First-principles data

trigonal ZrMoN (space group #156) / r²SCAN / theoretical Eg 0.00 eV